DFT results

Ni2Pd2Au in P4/mmm, #123 by PBEsol+DMFT at 600 K with a fixed double counting → spectral weight on magnetic ions normalised to the total at the poorer edge of the DMFT energy gap, assigned 0 if there is no gap or a broad band sets it 0.00 %